Computed values

Calculations on triclinic Hf7TiO16 (P1, triclinic) with HSE06 yield an a-axis lattice thermal conductivity at 300 K (BTE, HSE06) of 3.73 W m⁻¹ K⁻¹, a b-axis lattice thermal conductivity at 300 K (HSE06, phonon BTE) of 3.69 W m⁻¹ K⁻¹, a κL along c at 300 K (HSE06, phonon BTE) of 3.32 W m⁻¹ K⁻¹, a cutoff MFP giving half of the total lattice thermal conductivity at 300 K by the BTE with the HSE06 hybrid functional of 24.3 nm, an isotopically pure mean κL at 300 K (HSE06, BTE) of 3.52 W m⁻¹ K⁻¹ and a 4ph share of the total scattering rate of heat-carrying phonons at 300 K (HSE06 phonon BTE) of 7.0 %.
Calculations on orthorhombic CuMgO2 (Cmme, orthorhombic) with HSE06 (remark: without scattering by spins) yield an a-axis lattice thermal conductivity at 300 K (BTE, HSE06) of 17.02 W m⁻¹ K⁻¹, a b-axis lattice thermal conductivity at 300 K (HSE06, phonon BTE) of 18.51 W m⁻¹ K⁻¹, a κL along c at 300 K (HSE06, phonon BTE) of 16.88 W m⁻¹ K⁻¹, an isotopically pure mean κL at 300 K (HSE06, BTE) of 17.95 W m⁻¹ K⁻¹ and a HSE06 BTE lattice thermal conductivity κL in the best-conducting direction at 300 K of 18.51 W m⁻¹ K⁻¹.
With HSE06, we obtain for orthorhombic Bi2Ti2O7 (P2_12_12_1, orthorhombic) an a-axis lattice thermal conductivity at 300 K (BTE, HSE06) of 1.45 W m⁻¹ K⁻¹, a b-axis lattice thermal conductivity at 300 K (HSE06, phonon BTE) of 1.29 W m⁻¹ K⁻¹, a κL along c at 300 K (HSE06, phonon BTE) of 1.46 W m⁻¹ K⁻¹, a cutoff MFP giving half of the total lattice thermal conductivity at 300 K by the BTE with the HSE06 hybrid functional of 1.9 nm, an isotopically pure mean κL at 300 K (HSE06, BTE) of 1.41 W m⁻¹ K⁻¹ and a 4ph share of the total scattering rate of heat-carrying phonons at 300 K (HSE06 phonon BTE) of 15.7 %.
Calculations on TlPbCuSiO4 (P21) with HSE06 yield an a-axis lattice thermal conductivity at 300 K (BTE, HSE06) of 0.49 W m⁻¹ K⁻¹, a b-axis lattice thermal conductivity at 300 K (HSE06, phonon BTE) of 0.52 W m⁻¹ K⁻¹, a κL along c at 300 K (HSE06, phonon BTE) of 0.35 W m⁻¹ K⁻¹, a cutoff MFP giving half of the total lattice thermal conductivity at 300 K by the BTE with the HSE06 hybrid functional of 8.1 nm, an isotopically pure mean κL at 300 K (HSE06, BTE) of 0.47 W m⁻¹ K⁻¹ and a 4ph share of the total scattering rate of heat-carrying phonons at 300 K (HSE06 phonon BTE) of 28.8 %.
With HSE06, we obtain for Cs2RbGaOS2 (P21/c) an a-axis lattice thermal conductivity at 300 K (BTE, HSE06) of 0.33 W m⁻¹ K⁻¹, a b-axis lattice thermal conductivity at 300 K (HSE06, phonon BTE) of 0.27 W m⁻¹ K⁻¹, a κL along c at 300 K (HSE06, phonon BTE) of 0.34 W m⁻¹ K⁻¹, a cutoff MFP giving half of the total lattice thermal conductivity at 300 K by the BTE with the HSE06 hybrid functional of 5.4 nm, an isotopically pure mean κL at 300 K (HSE06, BTE) of 0.31 W m⁻¹ K⁻¹ and a 4ph share of the total scattering rate of heat-carrying phonons at 300 K (HSE06 phonon BTE) of 22.9 %.
With HSE06, we obtain for monoclinic Cs3KHf2O6 (P2_1/m, monoclinic) an a-axis lattice thermal conductivity at 300 K (BTE, HSE06) of 0.47 W m⁻¹ K⁻¹, a b-axis lattice thermal conductivity at 300 K (HSE06, phonon BTE) of 1.44 W m⁻¹ K⁻¹, a κL along c at 300 K (HSE06, phonon BTE) of 0.43 W m⁻¹ K⁻¹, a cutoff MFP giving half of the total lattice thermal conductivity at 300 K by the BTE with the HSE06 hybrid functional of 1.5 nm, an isotopically pure mean κL at 300 K (HSE06, BTE) of 0.79 W m⁻¹ K⁻¹ and a 4ph share of the total scattering rate of heat-carrying phonons at 300 K (HSE06 phonon BTE) of 24.0 %.
With HSE06, we obtain for monoclinic Sm2GeO5 (C2/c, monoclinic) an a-axis lattice thermal conductivity at 300 K (BTE, HSE06) of 2.68 W m⁻¹ K⁻¹, a b-axis lattice thermal conductivity at 300 K (HSE06, phonon BTE) of 2.64 W m⁻¹ K⁻¹, a κL along c at 300 K (HSE06, phonon BTE) of 2.76 W m⁻¹ K⁻¹, a cutoff MFP giving half of the total lattice thermal conductivity at 300 K by the BTE with the HSE06 hybrid functional of 24.3 nm, an isotopically pure mean κL at 300 K (HSE06, BTE) of 2.66 W m⁻¹ K⁻¹ and a 4ph share of the total scattering rate of heat-carrying phonons at 300 K (HSE06 phonon BTE) of 8.4 %.
Calculations on orthorhombic TiGeO4 (Cmmm, orthorhombic) with HSE06 yield an a-axis lattice thermal conductivity at 300 K (BTE, HSE06) of 14.15 W m⁻¹ K⁻¹, a b-axis lattice thermal conductivity at 300 K (HSE06, phonon BTE) of 16.13 W m⁻¹ K⁻¹, a κL along c at 300 K (HSE06, phonon BTE) of 26.87 W m⁻¹ K⁻¹, a cutoff MFP giving half of the total lattice thermal conductivity at 300 K by the BTE with the HSE06 hybrid functional of 25.2 nm, an isotopically pure mean κL at 300 K (HSE06, BTE) of 19.34 W m⁻¹ K⁻¹ and a 4ph share of the total scattering rate of heat-carrying phonons at 300 K (HSE06 phonon BTE) of 6.8 %.
Calculations on orthorhombic MgVO3 (Cmcm, orthorhombic) with HSE06 (remark: without scattering by spins) yield an a-axis lattice thermal conductivity at 300 K (BTE, HSE06) of 16.09 W m⁻¹ K⁻¹, a b-axis lattice thermal conductivity at 300 K (HSE06, phonon BTE) of 12.79 W m⁻¹ K⁻¹, a κL along c at 300 K (HSE06, phonon BTE) of 16.76 W m⁻¹ K⁻¹, an isotopically pure mean κL at 300 K (HSE06, BTE) of 15.31 W m⁻¹ K⁻¹ and a HSE06 BTE lattice thermal conductivity κL in the best-conducting direction at 300 K of 16.76 W m⁻¹ K⁻¹.
Calculations on trigonal Y2ScN3 (P-3m1, trigonal) with HSE06 yield an a-axis lattice thermal conductivity at 300 K (BTE, HSE06) of 12.74 W m⁻¹ K⁻¹, a b-axis lattice thermal conductivity at 300 K (HSE06, phonon BTE) of 12.74 W m⁻¹ K⁻¹, a κL along c at 300 K (HSE06, phonon BTE) of 11.97 W m⁻¹ K⁻¹, a cutoff MFP giving half of the total lattice thermal conductivity at 300 K by the BTE with the HSE06 hybrid functional of 22.2 nm, an isotopically pure mean κL at 300 K (HSE06, BTE) of 12.49 W m⁻¹ K⁻¹ and a 4ph share of the total scattering rate of heat-carrying phonons at 300 K (HSE06 phonon BTE) of 8.6 %.
With HSE06, we obtain for orthorhombic ZnMnS2 (Pmc2_1, orthorhombic) (remark: without scattering by spins) an a-axis lattice thermal conductivity at 300 K (BTE, HSE06) of 22.47 W m⁻¹ K⁻¹, a b-axis lattice thermal conductivity at 300 K (HSE06, phonon BTE) of 19.23 W m⁻¹ K⁻¹, a κL along c at 300 K (HSE06, phonon BTE) of 20.49 W m⁻¹ K⁻¹, an isotopically pure mean κL at 300 K (HSE06, BTE) of 21.39 W m⁻¹ K⁻¹ and a HSE06 BTE lattice thermal conductivity κL in the best-conducting direction at 300 K of 22.47 W m⁻¹ K⁻¹.
With HSE06, we obtain for CaSiTeO6 (P21/c) an a-axis lattice thermal conductivity at 300 K (BTE, HSE06) of 2.36 W m⁻¹ K⁻¹, a b-axis lattice thermal conductivity at 300 K (HSE06, phonon BTE) of 2.72 W m⁻¹ K⁻¹, a κL along c at 300 K (HSE06, phonon BTE) of 3.08 W m⁻¹ K⁻¹, a cutoff MFP giving half of the total lattice thermal conductivity at 300 K by the BTE with the HSE06 hybrid functional of 16.3 nm, an isotopically pure mean κL at 300 K (HSE06, BTE) of 2.73 W m⁻¹ K⁻¹ and a 4ph share of the total scattering rate of heat-carrying phonons at 300 K (HSE06 phonon BTE) of 11.9 %.
Calculations on monoclinic CsCuPTe2Se (P2_1/c, monoclinic) with HSE06 yield an a-axis lattice thermal conductivity at 300 K (BTE, HSE06) of 0.33 W m⁻¹ K⁻¹, a b-axis lattice thermal conductivity at 300 K (HSE06, phonon BTE) of 0.13 W m⁻¹ K⁻¹, a κL along c at 300 K (HSE06, phonon BTE) of 0.12 W m⁻¹ K⁻¹, a cutoff MFP giving half of the total lattice thermal conductivity at 300 K by the BTE with the HSE06 hybrid functional of 2.3 nm, an isotopically pure mean κL at 300 K (HSE06, BTE) of 0.19 W m⁻¹ K⁻¹ and a 4ph share of the total scattering rate of heat-carrying phonons at 300 K (HSE06 phonon BTE) of 26.0 %.
Calculations on InGa3As4 (I-42m) with HSE06 yield an a-axis lattice thermal conductivity at 300 K (BTE, HSE06) of 23.49 W m⁻¹ K⁻¹, a b-axis lattice thermal conductivity at 300 K (HSE06, phonon BTE) of 23.49 W m⁻¹ K⁻¹, a κL along c at 300 K (HSE06, phonon BTE) of 21.97 W m⁻¹ K⁻¹, a cutoff MFP giving half of the total lattice thermal conductivity at 300 K by the BTE with the HSE06 hybrid functional of 265.6 nm, an isotopically pure mean κL at 300 K (HSE06, BTE) of 23.18 W m⁻¹ K⁻¹ and a 4ph share of the total scattering rate of heat-carrying phonons at 300 K (HSE06 phonon BTE) of 9.0 %.
Calculations on tetragonal Hg2GeSiP4 (I-4, tetragonal) with HSE06 yield an a-axis lattice thermal conductivity at 300 K (BTE, HSE06) of 3.89 W m⁻¹ K⁻¹, a b-axis lattice thermal conductivity at 300 K (HSE06, phonon BTE) of 3.89 W m⁻¹ K⁻¹, a κL along c at 300 K (HSE06, phonon BTE) of 3.14 W m⁻¹ K⁻¹, a cutoff MFP giving half of the total lattice thermal conductivity at 300 K by the BTE with the HSE06 hybrid functional of 152.2 nm, an isotopically pure mean κL at 300 K (HSE06, BTE) of 3.71 W m⁻¹ K⁻¹ and a 4ph share of the total scattering rate of heat-carrying phonons at 300 K (HSE06 phonon BTE) of 23.7 %.
With HSE06, we obtain for orthorhombic FeSn2SbO8 (Immm, orthorhombic) (remark: without scattering by spins) an a-axis lattice thermal conductivity at 300 K (BTE, HSE06) of 26.66 W m⁻¹ K⁻¹, a b-axis lattice thermal conductivity at 300 K (HSE06, phonon BTE) of 25.96 W m⁻¹ K⁻¹, a κL along c at 300 K (HSE06, phonon BTE) of 31.79 W m⁻¹ K⁻¹, an isotopically pure mean κL at 300 K (HSE06, BTE) of 28.84 W m⁻¹ K⁻¹ and a HSE06 BTE lattice thermal conductivity κL in the best-conducting direction at 300 K of 31.79 W m⁻¹ K⁻¹.
With HSE06, we obtain for monoclinic Pt2Ga2O7 (P2/m, monoclinic) an a-axis lattice thermal conductivity at 300 K (BTE, HSE06) of 6.68 W m⁻¹ K⁻¹, a b-axis lattice thermal conductivity at 300 K (HSE06, phonon BTE) of 21.22 W m⁻¹ K⁻¹, a κL along c at 300 K (HSE06, phonon BTE) of 5.65 W m⁻¹ K⁻¹, a cutoff MFP giving half of the total lattice thermal conductivity at 300 K by the BTE with the HSE06 hybrid functional of 40.3 nm, an isotopically pure mean κL at 300 K (HSE06, BTE) of 11.24 W m⁻¹ K⁻¹ and a 4ph share of the total scattering rate of heat-carrying phonons at 300 K (HSE06 phonon BTE) of 8.3 %.
With HSE06, we obtain for Cs2BiSb (P21/c) an a-axis lattice thermal conductivity at 300 K (BTE, HSE06) of 0.25 W m⁻¹ K⁻¹, a b-axis lattice thermal conductivity at 300 K (HSE06, phonon BTE) of 0.40 W m⁻¹ K⁻¹, a κL along c at 300 K (HSE06, phonon BTE) of 0.25 W m⁻¹ K⁻¹, a cutoff MFP giving half of the total lattice thermal conductivity at 300 K by the BTE with the HSE06 hybrid functional of 9.7 nm, an isotopically pure mean κL at 300 K (HSE06, BTE) of 0.29 W m⁻¹ K⁻¹ and a 4ph share of the total scattering rate of heat-carrying phonons at 300 K (HSE06 phonon BTE) of 13.5 %.
Calculations on orthorhombic CaV4O10 (Pmm2, orthorhombic) with HSE06 (remark: without scattering by spins) yield an a-axis lattice thermal conductivity at 300 K (BTE, HSE06) of 6.26 W m⁻¹ K⁻¹, a b-axis lattice thermal conductivity at 300 K (HSE06, phonon BTE) of 3.87 W m⁻¹ K⁻¹, a κL along c at 300 K (HSE06, phonon BTE) of 1.53 W m⁻¹ K⁻¹, an isotopically pure mean κL at 300 K (HSE06, BTE) of 3.90 W m⁻¹ K⁻¹ and a HSE06 BTE lattice thermal conductivity κL in the best-conducting direction at 300 K of 6.26 W m⁻¹ K⁻¹.
With HSE06, we obtain for monoclinic CsRbGa2TaO5(AsO4) (Pm, monoclinic) an a-axis lattice thermal conductivity at 300 K (BTE, HSE06) of 0.75 W m⁻¹ K⁻¹, a b-axis lattice thermal conductivity at 300 K (HSE06, phonon BTE) of 0.98 W m⁻¹ K⁻¹, a κL along c at 300 K (HSE06, phonon BTE) of 0.75 W m⁻¹ K⁻¹, a cutoff MFP giving half of the total lattice thermal conductivity at 300 K by the BTE with the HSE06 hybrid functional of 7.6 nm, an isotopically pure mean κL at 300 K (HSE06, BTE) of 0.83 W m⁻¹ K⁻¹ and a 4ph share of the total scattering rate of heat-carrying phonons at 300 K (HSE06 phonon BTE) of 25.8 %.
Calculations on tetragonal MgZrN2 (I4_1/amd, tetragonal) with HSE06 yield an a-axis lattice thermal conductivity at 300 K (BTE, HSE06) of 13.48 W m⁻¹ K⁻¹, a b-axis lattice thermal conductivity at 300 K (HSE06, phonon BTE) of 13.48 W m⁻¹ K⁻¹, a κL along c at 300 K (HSE06, phonon BTE) of 11.10 W m⁻¹ K⁻¹, a cutoff MFP giving half of the total lattice thermal conductivity at 300 K by the BTE with the HSE06 hybrid functional of 104.1 nm, an isotopically pure mean κL at 300 K (HSE06, BTE) of 12.97 W m⁻¹ K⁻¹ and a 4ph share of the total scattering rate of heat-carrying phonons at 300 K (HSE06 phonon BTE) of 10.2 %.
Calculations on hexagonal Y2O2S (P6_3/mmc, hexagonal) with HSE06 yield an a-axis lattice thermal conductivity at 300 K (BTE, HSE06) of 16.47 W m⁻¹ K⁻¹, a b-axis lattice thermal conductivity at 300 K (HSE06, phonon BTE) of 16.47 W m⁻¹ K⁻¹, a κL along c at 300 K (HSE06, phonon BTE) of 11.00 W m⁻¹ K⁻¹, a cutoff MFP giving half of the total lattice thermal conductivity at 300 K by the BTE with the HSE06 hybrid functional of 41.6 nm, an isotopically pure mean κL at 300 K (HSE06, BTE) of 14.70 W m⁻¹ K⁻¹ and a 4ph share of the total scattering rate of heat-carrying phonons at 300 K (HSE06 phonon BTE) of 3.2 %.
With HSE06, we obtain for SrAlGeO3(BO3) (R-3) an a-axis lattice thermal conductivity at 300 K (BTE, HSE06) of 10.10 W m⁻¹ K⁻¹, a b-axis lattice thermal conductivity at 300 K (HSE06, phonon BTE) of 10.10 W m⁻¹ K⁻¹, a κL along c at 300 K (HSE06, phonon BTE) of 2.78 W m⁻¹ K⁻¹, a cutoff MFP giving half of the total lattice thermal conductivity at 300 K by the BTE with the HSE06 hybrid functional of 24.5 nm, an isotopically pure mean κL at 300 K (HSE06, BTE) of 7.76 W m⁻¹ K⁻¹ and a 4ph share of the total scattering rate of heat-carrying phonons at 300 K (HSE06 phonon BTE) of 6.2 %.
Calculations on triclinic Sm2B4O9 (P-1, triclinic) with HSE06 yield an a-axis lattice thermal conductivity at 300 K (BTE, HSE06) of 5.22 W m⁻¹ K⁻¹, a b-axis lattice thermal conductivity at 300 K (HSE06, phonon BTE) of 4.17 W m⁻¹ K⁻¹, a κL along c at 300 K (HSE06, phonon BTE) of 4.72 W m⁻¹ K⁻¹, a cutoff MFP giving half of the total lattice thermal conductivity at 300 K by the BTE with the HSE06 hybrid functional of 54.3 nm, an isotopically pure mean κL at 300 K (HSE06, BTE) of 4.63 W m⁻¹ K⁻¹ and a 4ph share of the total scattering rate of heat-carrying phonons at 300 K (HSE06 phonon BTE) of 4.4 %.